ZrMnSi (P-62m) was studied in r2SCAN meta-GGA, where its ΔE_f equals -0.8 eV per atom. NaCrAs (P4/nmm, No. 129) was studied in r2SCAN meta-GGA, where its ΔE_f equals -0.4 eV per atom. ZrZnAl2 (P42/mmc, No. 131) was studied in r2SCAN meta-GGA, where its ΔE_f equals -0.5 eV per atom. Within r2SCAN meta-GGA, ZrTc2 (Fd-3m, No. 227) is found to have a ΔE_f of -0.3 eV per atom. Co8Te (I4/mmm, No. 139) was studied in r2SCAN meta-GGA, where its ΔE_f equals 0.2 eV per atom. Within r2SCAN meta-GGA, NiIrBe (I4mm, No. 107) is found to have a ΔE_f of -0.3 eV per atom. lithium aluminum telluride (P3m1, No. 156) was studied in r2SCAN meta-GGA, where its ΔE_f equals -0.7 eV per atom. Within r2SCAN meta-GGA, Lu2Fe17 (R-3m, No. 166) is found to have a ΔE_f of 0.0 eV per atom. GdScSi (P4/nmm) was studied in r²SCAN+rVV10, where its ΔE_f equals -0.7 eV per atom. Within r2SCAN meta-GGA, Li3AlP2 (I-42d) is found to have a ΔE_f of -0.8 eV per atom. BeB2O4 (Pna21, No. 33) was studied in r2SCAN meta-GGA, where its ΔE_f equals -2.7 eV per atom. Within HSEsol, YAgSe2 (I41md, No. 109) is found to have a ΔE_f of -1.4 eV per atom. GdRhC6 (P-62m, No. 189) was studied in r2SCAN meta-GGA, where its ΔE_f equals -0.1 eV per atom. PtAu (P3m1, No. 156) was studied in r2SCAN meta-GGA, where its ΔE_f equals 0.0 eV per atom. PtCu3Zn4 (I4/mmm, No. 139) was studied in r2SCAN meta-GGA, where its ΔE_f equals -0.2 eV per atom. Sb4Te2Se (R-3m) was studied in DFT (PBE), where its ΔE_f equals -0.1 eV per atom. Sc3In5Sn4 (Pmmm) was studied in r2SCAN meta-GGA, where its ΔE_f equals -0.3 eV per atom. Nd(OH)3·2H2O (Pnma, No. 62) was studied in r²SCAN+rVV10, where its ΔE_f equals -1.6 eV per atom. Within r2SCAN meta-GGA, Mg3TeSeS (Cc, No. 9) is found to have a ΔE_f of -1.4 eV per atom. Within r2SCAN meta-GGA, Mn2Ni2SnAs (I-42d, No. 122) is found to have a ΔE_f of -0.3 eV per atom. Within r2SCAN meta-GGA, actinium triiodide (P63/m, No. 176) is found to have a ΔE_f of -1.9 eV per atom. Within DFT (PBE), half-Heusler HfCoSb (F-43m) is found to have a ΔE_f of -0.7 eV per atom. Within r2SCAN meta-GGA, CaGdAgF6 (P-6, No. 174) is found to have a ΔE_f of -3.6 eV per atom. Hf6SiAs2 (P-62m, No. 189) was studied in r2SCAN meta-GGA, where its ΔE_f equals -0.8 eV per atom.